Calculated properties

DFT-HSE06 predicts that Ca2BiMnO6 (P2_1/c, No. 14) has a theoretical band-gap energy of 0.98 eV.
DD-RSH-CAM with spin-orbit coupling predicts that Mg3ZnS4 (Pmn21) has a theoretical band-gap energy of 5.23 eV.
DD-RSH-CAM with spin-orbit coupling predicts that Y2Be2SiO7 (P-42_1m, No. 113) has a theoretical band-gap energy of 8.71 eV.
r2SCAN0 gives SrMg2O3 (Cmc2_1, No. 36) a theoretical band-gap energy of 6.10 eV.